{"formula": "O8Ru2TlV", "sg": "C2, No. 5", "xc": "r²SCAN", "calculated VBM–CBM gap [eV]": 0.4}